Calculated properties

DFT (r2SCAN) predicts that MnIn2Cr2S6 (space group C2/m) has a field gradient Vzz (Mn) of -2.98 ×10²¹ V/m², a field gradient's asymmetry (Mn) of 0.40, a quadrupole coupling size (Mn) of 23.8 MHz, a highest NQR line (Mn) of 6.92 MHz, a field gradient Vzz (In) of -3.10 ×10²¹ V/m² and a field gradient's asymmetry (In) of 0.37.
DFT (r2SCAN) predicts that RuTiZn (space group #107) has a field gradient Vzz (Ti) of 0.82 ×10²¹ V/m², a field gradient's asymmetry (Ti) of 0.00, a quadrupole coupling size (Ti) of 4.87 MHz, a highest NQR line (Ti) of 1.04 MHz, a field gradient Vzz (Ru) of -14.1 ×10²¹ V/m² and a field gradient's asymmetry (Ru) of 0.00.
DFT (r2SCAN) predicts that Ba₄Bi₃O₁₂Sc (space group #229) has a field gradient Vzz (Ba) of -3.96 ×10²¹ V/m², a field gradient's asymmetry (Ba) of 0.00, a quadrupole coupling size (Ba) of 22.6 MHz, a highest NQR line (Ba) of 11.3 MHz, a field gradient Vzz (Bi) of -13.3 ×10²¹ V/m² and a field gradient's asymmetry (Bi) of 0.00.
r2SCAN+rVV10 predicts that LaAgTe2 (space group P21/c) has a field gradient Vzz (Ag) of 3.35 ×10²¹ V/m², a field gradient's asymmetry (Ag) of 0.21, a field gradient Vzz (La) of 2.98 ×10²¹ V/m², a field gradient's asymmetry (La) of 0.50, a quadrupole coupling size (La) of 14.9 MHz and a highest NQR line (La) of 3.10 MHz.
r2SCAN+U predicts that lithium nickel phosphate (space group #62) has a field gradient Vzz (Li) of -0.073 ×10²¹ V/m², a field gradient's asymmetry (Li) of 0.59, a quadrupole coupling size (Li) of 0.071 MHz, a highest NQR line (Li) of 0.037 MHz, a field gradient Vzz (Ni) of -1.06 ×10²¹ V/m² and a field gradient's asymmetry (Ni) of 0.17.
r2SCAN+U predicts that langbeinite-type Mn₂O₁₂Rb₂S₃ has a field gradient Vzz (S) of -0.47 ×10²¹ V/m², a field gradient's asymmetry (S) of 0.95, a quadrupole coupling size (S) of 0.793 MHz and a highest NQR line (S) of 0.452 MHz.
DFT (r2SCAN) predicts that As₃Cr (space group #204) has a field gradient Vzz (Cr) of 0.99 ×10²¹ V/m², a field gradient's asymmetry (Cr) of 0.00, a quadrupole coupling size (Cr) of 3.61 MHz, a highest NQR line (Cr) of 1.80 MHz, a field gradient Vzz (As) of -21.8 ×10²¹ V/m² and a field gradient's asymmetry (As) of 0.67.
DFT (r2SCAN) gives HfTi4Al (space group Cmmm) a field gradient Vzz (Hf) of 1.09 ×10²¹ V/m², a field gradient's asymmetry (Hf) of 0.55, a quadrupole coupling size (Hf) of 89.2 MHz, a highest NQR line (Hf) of 18.5 MHz, a field gradient Vzz (Al) of 1.23 ×10²¹ V/m² and a field gradient's asymmetry (Al) of 0.08.